Calculated properties

compound; space group; functional; remark; result
BaSr4N2S2; #12; PBEsol; -; volume 25.3 A^3/atom
CsKLuInCl6; R3; TASK; doubtful; me* 1.18 m_e